Within r²SCAN+rVV10 shifted to the HSE06 gap, P2S7Tl2Y [C2/c] is found to have a refractive index n for 589 nm light polarised at 49° to the c axis of 2.45, a nb(589 nm) of 2.55 and a refractive index at 589 nm in a direction 17° from the a axis of 2.57. Au3BaPdPt [P-6m2] was studied in r2SCAN (remark: metallic, and in good metals electrons carry most of the heat), where its K/G equals 2.77, its longitudinal wave velocity equals 3.50 km/s, its transverse sound velocity equals 1.73 km/s, its mean sound velocity vm equals 1.94 km/s, its Debye temperature (ΘD) equals 210 K and its glass limit of κ_lat equals 0.51 W m⁻¹ K⁻¹. Within r2SCAN, NbNi12Si3 [P4/mmm] is found to have a shortest Ni–Si distance of 2.42 Å, a NN Ni–Ni separation of 2.45 Å and a shortest Nb–Ni distance of 2.49 Å. AcErNpO6 [P-31c] was studied in r2SCAN, where its cell volume per atom equals 16 A^3/atom. HfP2S6 [P4_2/m] was studied in r2SCAN, where its rigidity modulus equals 14.9 GPa, its Young's modulus equals 37.5 GPa, its Poisson's ratio equals 0.26, its ρ_calc equals 3.28 g/cc, its bulk modulus (K) equals 23.4 GPa and its elastic anisotropy index Aᵁ equals 2.2. Within r²SCAN+rVV10, CsMnSe2 [C2/c] is found to have a shortest Mn–Se distance of 2.39 Å and a shortest Cs–Se distance of 3.68 Å. Sr2AgN [R-3m] was studied in r²SCAN+rVV10, where its cell volume per atom equals 24 A^3/atom. Hf2MnPd9 [P4/mmm] was studied in r2SCAN, where its average QTAIM atomic volume of Hf equals 12.3 Å³, its average QTAIM atomic volume of Mn equals 11.4 Å³ and its average QTAIM atomic volume of Pd equals 16.7 Å³. Within r²SCAN+U, Cl6KPuSr [P-31c] is found to have a heat of formation of -2.5 eV/atom. AgInS2 [R-3m] was studied in r2SCAN, where its splitting of the top two valence bands equals 0.36 eV. Within r2SCAN, F5RbTi [Imma] is found to have a ρ_calc of 3.11 g/cc. Within r²SCAN+U, Mo2NaO12P3 [C2] is found to have a hole eff. mass (b direction) of 26 m0 and a hole band mass in a direction inclined at 20° to [100] of 30 m0. BMnV [P-62m] was studied in r2SCAN, where its unscreened free-carrier plasma energy ħω_p equals 2.32 eV, its minimum Drude plasma frequency over polarization directions equals 2.05 eV, its solar absorptance of an opaque sample equals 39 %, its daylight transmittance of a 10 nm film equals 11 %, its hyperbolic spectral bandwidth Δ(ħω) equals 0.00 eV and its average interband contribution to Im(ε) in the 800–2500 nm range equals 29. Within r2SCAN, Ca2HfP4Ti [P2/m] is found to have a plasma energy of 2.11 eV, an rms band velocity at the Fermi level of 4.92 ×10⁵ m/s, a ρλ of 56.2 ×10⁻¹⁶ Ω m², a ħω_p,min of 1.80 eV, an ωp,max of 2.38 eV and a ρλ product along the best axis of 45.0 ×10⁻¹⁶ Ω m². Within r2SCAN, AuNiPd14 [Amm2] is found to have a shortest Ni–Pd distance of 2.71 Å, a NN Pd–Pd separation of 2.72 Å and a shortest Pd–Au distance of 2.75 Å. Within r²SCAN+rVV10, PbRa3S4 [Pmmm] is found to have a splitting of the top two valence bands of 0.19 eV. Within r2SCAN, CuNiRh [P3m1] is found to have a local magnetic moment on Ni of 0.87 μ_B, a local magnetic moment on Rh of 0.46 μ_B and a local magnetic moment on Cu of 0.04 μ_B. MnRbTe2 [I-4m2] was studied in r²SCAN+SOC, where its magnetocrystalline anisotropy energy per unit volume equals -1.08 MJ/m³, its magnetocrystalline energy equals -0.93 meV per magnetic atom and its spin magnetization equals 0.34 T. Hf3GaN [Cmcm] was studied in r2SCAN, where its calculated Eg (with SOC) equals 0.00 eV. C14H18N2O5Zn [C2/c] was studied in r²SCAN+rVV10, where its K/G equals 2.70, its longitudinal wave velocity equals 5.19 km/s, its transverse sound velocity equals 2.58 km/s, its mean sound velocity vm equals 2.90 km/s, its Debye temperature (ΘD) equals 433 K and its glass limit of κ_lat equals 1.4 W m⁻¹ K⁻¹. AcC2KN4 [I422] was studied in r2SCAN, where its main component Vzz of the EFG tensor at C equals -4.22 ×10²¹ V/m², its asymmetry parameter η of the C EFG tensor equals 0.00, its main component Vzz of the EFG tensor at N equals 0.91 ×10²¹ V/m², its asymmetry parameter η of the N EFG tensor equals 0.75, its absolute value of the nuclear quadrupole coupling constant of nitrogen equals 0.448 MHz and its highest N NQR frequency equals 0.420 MHz. Within r²SCAN+rVV10, FrSc5Se8 [C2/m] is found to have a calculated minimum direct band gap of 1.53 eV, a calculated Eg (with SOC) of 1.23 eV and a calculated direct gap Eg,dir with spin-orbit coupling included of 1.43 eV. Within r2SCAN, CsCl-type CoGa is found to have an ε2^inter(0.5 eV) of 17, an ε2^inter(0.75 eV) of 19, an ε2^inter(1 eV) of 22, an ε2^inter(1.25 eV) of 22, an ε2^inter(1.5 eV) of 19 and an ε2^inter(2 eV) of 16. Within r2SCAN, As4Ca3Cu3O16 [P2_1/c] is found to have a band-gap shift per unit pressure of 5.9 meV/GPa, a calculated hydrostatic deformation potential of the gap (dE_g/dlnV) of -0.37 eV, a calculated hydrostatic deformation potential of the lowest direct gap (dE/d ln V) of -0.50 eV, a logarithmic volume derivative of the magnetic moment of 0.08 and a bulk modulus (K) of 61.6 GPa.